Crystal	Space group	Case	Functional	Remark	Result
LaYZnGa	Imm2, no. 44	-	HSE06	-	calculated bandgap 0.00 eV
Ag2Fe2TeS3	C2, no. 5	-	r2SCAN	not the ground state; doubtful	atomic volume 20.0 Å³/atom
NaMg4Sb3	R-3m	-	evGW0@r2SCAN	-	calculated lowest direct band-gap energy E_dir 1.809 eV
PbZrO3	Cm, no. 8	-	PBEsol	-	average distance d_avg from Zr to the 6 nearest atoms 2.101 Å
ScIn2AlN4	Cmmm, no. 65	-	r2SCAN	-	average electron effective mass 0.18 m0
Mg5In	P-62m, no. 189	-	r2SCAN	-	intrinsic resistivity at 300 K 8.1 μΩ cm
TiSi2C3	P6_3mc, no. 186	-	ωB97X	-	calculated bandgap 6.33 eV
Au5Ag	Cmmm	-0.5% uniaxial strain along [010]	PET-OMAD-S (machine-learned potential)	-	frequency of the lowest Γ-point optical mode (negative values denote imaginary frequencies) 69.67 1/cm
CaPd2AsP3	Imm2, no. 44	-1.2% isotropic strain within the (001) plane	PBEsol+DMFT	-	max. long-lived d moment (PM state) 0.008 Bohr magnetons; maximum short-time (τ = 0) d-shell moment 0.710 Bohr magnetons; m*/m_band 1.014
NbCoPd	Imm2	-	PBEsol	-	atomic volume 14.1 Å³/atom
SrH2CdO2Cl2	P3m1, no. 156	-	r2SCAN	without LO-TO splitting	maximum zone-center phonon frequency (no LO-TO splitting) 3765 1/cm
TiMo6Ga	Amm2, no. 38	-	PBEsol	-	formation energy from the elements -0.07 eV/atom